Simulation summary

We ran harmonic transition-state theory on rev-vdW-DF2 on cyclo[C(CH<sub>2</sub>CH<sub>3</sub>)(O)CHCHCHCH]* → EtCp* + O* on Ir(211) (remark: this method missed its lab check on barriers) and found that its log10 of the forward rate coefficient in s⁻¹ at 200 °C is 1.7, its log10 of the forward rate coefficient in s⁻¹ at 300 °C is 3.7, its log10 of the forward rate coefficient in s⁻¹ at 400 °C is 5.0 and its log10 of the reverse rate coefficient in s⁻¹ per surface site at 300 °C, for unit coverages of the reacting species is -5.5.

We ran DFT-r2SCAN on H interstitial in amorphous In-Ga-Zn-O (In:Ga:Zn = 4:1:1) (charge -1, with H bonded to In at 1.81 Å, In at 2.02 Å, In at 2.40 Å, and 2.42 Å from the nearest O) (remark: a learned potential made the glass; this method's wavenumbers just missed their lab check) and found that its maximum harmonic vibrational wavenumber of H is 1622 1/cm and its Q<sub>B</sub>(H) is -0.45 e.

When the reaction Rh(acac)(CO)2* → Rh(acac)(CO)* + CO* on Rh(111) precovered with 5.1 O per nm² (1.57 nm² cell, acac: acetylacetonate) is calculated with harmonic transition-state theory on optB88-vdW//rev-vdW-DF2 (remark: the same calculation in rev-vdW-DF2 missed its lab check on clean surfaces' barriers; may be too fast, as any rise to the separated fragments isn't counted), the log10 of the forward rate coefficient in s⁻¹ at 200 °C is 8.0, the log10 of the forward rate coefficient in s⁻¹ at 300 °C is 8.9, the log10 of the forward rate coefficient in s⁻¹ at 400 °C is 9.6 and the log10 of the reactive uptake coefficient at 300 °C, excluding site blocking by the layer is 0.0.

When the elementary step CCHCCHCO* + * → CHCCHC* + CO* on Ru(0001) is calculated with rev-vdW-DF2 (remark: this method missed its lab check), the activation barrier relative to the adsorbed reactant is 0.94 eV.

When tetragonal P42/nmc HfO<sub>2</sub> with La substituting 6.25% of the cation sites and F substituting 3.12% of the anion sites (stress-free, one quasi-random Hf30La2O62F2 cell) is calculated with DFT-r2SCAN (remark: the same calculation in r2SCAN+rVV10 missed its lab check; the tetragonal cell is distorted, and is tetragonal only on average; linear only in small fields; functionals disagree widely), the one third of the trace of the static dielectric tensor at fixed strain is 30.2, the minimum principal static dielectric constant (clamped, constant strain) is 18.6, the middle principal static relative permittivity at fixed strain is 30.8 and the greatest principal value of the static relative permittivity tensor at zero strain change is 41.1.

We ran harmonic transition-state theory on r2SCAN+rVV10//rev-vdW-DF2 on the reaction CH2CCH* → CH2C* + CH* on N/Ti-terminated TiN(100) (remark: the same calculation in rev-vdW-DF2 missed its lab check on barriers) and found that its log10 of the forward rate coefficient in s⁻¹ at 200 °C is -10.5, its log10 of the forward rate coefficient in s⁻¹ at 300 °C is -6.7, its log10 of the forward rate coefficient in s⁻¹ at 400 °C is -4.0 and its log10 of the reverse rate coefficient in s⁻¹ per surface site at 300 °C, for unit coverages of the reacting species is 8.6.

We ran r2SCAN+rVV10 on Ga substitutional at the W site of freestanding single-layer 2H-WSe<sub>2</sub> (remark: a lower bound, as the guest's own compounds aren't counted; not checked against measurements) and found that its neutral defect formation energy under W-rich conditions, with μ_Ga referenced to solid Ga is 3.60 eV and its neutral defect formation energy under Se-rich conditions, with μ_Ga referenced to solid Ga is 1.98 eV.

We ran B2GP-PLYP-D3(BJ)//ωB97X-D3(BJ) on the gas-phase dissociative electron attachment e⁻ + SiCl3(OiPr) → SiCl2(OiPr) + Cl⁻ (remark: not checked against measurements) and found that its thermochemical reaction threshold ΔE(0 K) is 1.24 eV.

When a wurtzite Al<sub>0.67</sub>Sc<sub>0.33</sub>N(0001) capacitor with short-circuited Rh(110) electrodes (8 cation planes thick, ordered alloy with zigzag chains of the rarer cation, fcc Rh strained to fit the film, abrupt single-domain model, at the interface that the polarization points away from) is calculated with r2SCAN+rVV10 (remark: not checked against measurements; the electrode is strained by up to 5.0%), the surface density of contacts between the film's N and the electrode's Rh is 9.6 per nm², the minimum distance between N in the film and Rh in the electrode is 1.99 Å, the mean contact distance d(N_film–Rh_electrode) is 2.08 Å, the surface density of contacts between the film's Sc and the electrode's Rh is 10.9 per nm², the minimum distance between Sc in the film and Rh in the electrode is 2.69 Å and the mean contact distance d(Sc_film–Rh_electrode) is 3.11 Å.

We ran RPBE-D3//r2SCAN+rVV10 on SiMe3(NMe2) adsorbed on fluorinated bixbyite In2O3(111), with 3.4 bridging F per nm² (coverage 0.56 per nm², reacted: split into SiC4H12N (on O) and CH3 (on O), 1 Si-C bond opened) (remark: not checked against measurements; electrons probably enter the slab's conduction band, so it's sensitive to the cell and method; other products may be lower) and found that its ΔE<sub>ads</sub>, reactive, from the gas phase (exothermic < 0) is -0.82 eV.

When one HF molecule in Si<sub>46</sub>N<sub>32</sub>C<sub>26</sub>H<sub>28</sub> model of a-SiCN:H at 21 at% H (at one cell's lowest site, centred 2.47 Å from the nearest atom of the undisturbed glass, closest contact H to N 1.53 Å) is calculated with PBE0-D3(BJ) on r2SCAN+rVV10 geometries (remark: not checked against measurements; the glass is a bond-switching model; for the intact gas, which may also react with the glass), the E<sub>sol</sub> (vs. free gas, < 0 if bound) is -0.55 eV.

When tetragonal P42/nmc ZrO<sub>2</sub> with Ba and Nb substituting 3.12% and 6.25% of the cations, respectively (stress-free, one quasi-random Zr29Nb2BaO64 cell) is calculated with r2SCAN+rVV10 (remark: not checked against measurements; the tetragonal cell is distorted, and is tetragonal only on average; the cell is held, and may deform if free), the ε<sub>∞</sub> (mean) is 5.14.

When the etch step HBr(g) → Br (on 1 Zr) + H (on 1 O) (HBr splitting its H-Br bond, starting over Zr and O) on fluorinated monoclinic ZrO2(-111), with 18.0 F per nm² (1.33 nm² cell) is calculated with r2SCAN+rVV10 (remark: a surface atom is also pulled from its site; the surface is metastable, as it has a lower form), the vibrational zero-point correction to the product energy with respect to the infinitely separated reactants is 0.16 eV.

When RuO4 adsorbed on fluorine-functionalized amorphous Al<sub>2</sub>O<sub>3</sub> at a coverage of 7.2 F/nm² (1.11 nm² cell) is calculated with transition-state theory on rev-vdW-DF2//r2SCAN+rVV10 (remark: not checked against measurements; one patch of a glass that a learned potential made; the slab has a lower form), the molecular desorption activation energy from the local Arrhenius slope at 250 °C is 0.64 eV, the log10 of the rate coefficient for molecular desorption in s⁻¹ at 150 °C is 8.4, the log10 of the rate coefficient for molecular desorption in s⁻¹ at 250 °C is 9.9, the log10 of the rate coefficient for molecular desorption in s⁻¹ at 350 °C is 10.8 and the log10 of the rate coefficient for molecular desorption in s⁻¹ at 450 °C is 11.5.

When chemical (antisite) disorder in RhSi (#62) (long-range order parameter 0.76, where 1 is ordered and 0 random, atoms at rest, averaged over directions) is calculated with LDA + Kubo-Greenwood on PBEsol geometries (remark: not checked against measurements; the host has few or slow carriers, so it may be off severalfold; the lattice partly rebuilt itself on relaxing; a cell changed shape, which a film might not allow), the residual electrical resistivity is 270 μΩ·cm.

When an O atom (neighbours In at 2.09 Å (which has 5 O), In at 2.10 Å (6 O), Zn at 2.15 Å (5 O), Zn at 2.15 Å (4 O); 2.5 Å from the defect) at interstitial H (charge -1; as H on metal; nearest metals Zn at 1.7 Å, Zn at 1.7 Å, Zn at 1.8 Å, Zn at 2.8 Å and In at 3.2 Å) in amorphous oxide of In and Zn in the atomic ratio 1:2 is calculated with DFT-r2SCAN (remark: not checked against measurements; a learned potential made the glass; it may ionize in a larger cell; usually not the lowest form at this charge; without the cell's charged background, about 0.2 eV higher per unit of positive charge; with the core hole its sign may differ), the initial-state O 1s binding energy relative to the average for oxygen in the defect-free film is -0.45 eV and the initial-state chemical shift of the O 1s XPS binding energy from the same atom's defect-free value is -0.60 eV.